First-principles data

| compound | symmetry | system | functional | remark | result | measured |
|---|---|---|---|---|---|---|
| Sc5C | R-3m, #166 | [11-20]–[1-100] shear strain: +1.5% | r2SCAN | - | density of states within about 0.2 eV of the Fermi level 1.373 states/eV per atom; energy relative to the unstrained cell 0.668 meV/atom; shear stress 0.659 GPa | - |
| Ni3AgCuGa3 | Pmm2 | +1.5% biaxial strain in the (100) plane | SG4 | - | density of states within about 0.2 eV of the Fermi level 0.502 states/eV per atom | - |
| Y2Zn2Tl | P4/mbm, #127 | - | r2SCAN | doubtful | density of states within about 0.2 eV of the Fermi level 0.586 states/eV per atom | - |
| Fe2In3 | P-3m1 | - | WC | - | density of states within about 0.2 eV of the Fermi level 0.451 states/eV per atom; spin polarisation near the Fermi level -43.45 %; largest spin moment on one atom 2.308 μB | - |
| Sr2Mo2CP2 | C2/m, #12 | - | PBEsol | - | density of states within about 0.2 eV of the Fermi level 0.646 states/eV per atom | - |
| PtWTe4 | R-3m | - | revTPSS | - | density of states within about 0.2 eV of the Fermi level 0.405 states/eV per atom | - |
| SbBSe | R-3m | +1.5% biaxial strain in the (0001) plane | r²SCAN+rVV10 | - | density of states within about 0.2 eV of the Fermi level 0.129 states/eV per atom; energy relative to the unstrained cell 4.642 meV/atom; mean in-plane stress, positive in tension 2.541 GPa | - |
| 1T-titanium diselenide | - | +0.75% strain applied along the [11-20] axis | r²SCAN+rVV10 | - | density of states within about 0.2 eV of the Fermi level 0.229 states/eV per atom; mean Fermi velocity 3.207 10⁵ m/s | - |
| full-Heusler YPd2Sb | - | - | GW (G₀W₀@PBEsol) | - | density of states within about 0.2 eV of the Fermi level 0.255 states/eV per atom; mean Fermi velocity 6.233 10⁵ m/s | - |
| Ba2Zn2GeSn | P-6m2, #187 | -1.5% strain applied along the [0001] axis | TASK | - | density of states within about 0.2 eV of the Fermi level 0.128 states/eV per atom | - |
| ZrZnPbAl | Pmmm, #47 | (001) in-plane biaxial strain of -0.8% | LDA (VWN) | - | density of states within about 0.2 eV of the Fermi level 0.452 states/eV per atom | - |
| As | Pm-3m | - | PBEsol | - | density of states within about 0.2 eV of the Fermi level 0.422 states/eV per atom; mean Fermi velocity 16.34 10⁵ m/s | - |
| HfPd4Al3 | R-3m | -3% biaxial strain in the (0001) plane, other dimensions held | PBEsol | - | density of states within about 0.2 eV of the Fermi level 0.488 states/eV per atom; energy relative to the unstrained cell 35.14 meV/atom; mean in-plane stress, positive in tension -13.31 GPa | - |
| Cu2InSn | Pmmn, #59 | initially P21/m | r²SCAN+SOC | - | density of states within about 0.2 eV of the Fermi level 0.328 states/eV per atom; energy relative to the Pmmn structure 0.00 meV/atom | - |
| Ru2B3 | P63/mmc, #194 | (11-20) in-plane biaxial strain of -1% | PBEsol | - | density of states within about 0.2 eV of the Fermi level 0.193 states/eV per atom; energy relative to the unstrained cell 4.176 meV/atom; mean in-plane stress, positive in tension -7.088 GPa | - |
| Ti4Te5S | C2/m, #12 | - | r2SCAN | - | density of states within about 0.2 eV of the Fermi level 0.418 states/eV per atom | - |
| Ca6In2O | Fm-3m, #225 | - | LDA | - | density of states within about 0.2 eV of the Fermi level 1.089 states/eV per atom | - |
| Sc4PdPt2Ga | R-3m | +1.5% uniaxial strain along [0001] | HISS | - | density of states within about 0.2 eV of the Fermi level 0.456 states/eV per atom | - |
| CaMnAsH | P4/nmm, #129 | under 10 GPa | PBEsol | - | density of states within about 0.2 eV of the Fermi level 0.333 states/eV per atom; spin polarisation near the Fermi level -23.45 %; largest spin moment on one atom 1.700 μB; magnetocrystalline anisotropy (positive for an easy axis) 0.070 meV/atom; magnetocrystalline anisotropy per volume (positive for an easy axis) 0.867 MJ/m³; orbital moment of the most magnetic element 0.027 μB | - |
| Pb2GeHgTe4 | Cmmm, #65 | lattice parameters set to Pb2SnHgTe4 values | PBEsol | - | density of states within about 0.2 eV of the Fermi level 0.361 states/eV per atom | - |
| Ag2Te2Se | C2/m, #12 | - | WC | - | density of states within about 0.2 eV of the Fermi level 0.555 states/eV per atom | - |
| TiPt4Cu | F-43m, #216 | lattice parameters set to TiCo4Cu values | r²SCAN-L | - | density of states within about 0.2 eV of the Fermi level 0.511 states/eV per atom | - |
| In3Al2N3Sb2 | Imm2 | - | PBEsol | - | density of states within about 0.2 eV of the Fermi level 0.209 states/eV per atom | - |
| MnAl | P4/mmm | -1.5% uniaxial strain along [001] | r2SCAN | - | density of states within about 0.2 eV of the Fermi level 0.517 states/eV per atom; mean Fermi velocity 5.073 10⁵ m/s; spin polarisation near the Fermi level -46.86 %; largest spin moment on one atom 2.770 μB; energy relative to the unstrained cell 0.364 meV/atom; uniaxial stress, positive in tension -1.220 GPa | unstrained MnAl (τ, P4/mmm): ordered moment = 1.94 μB (for Mn) |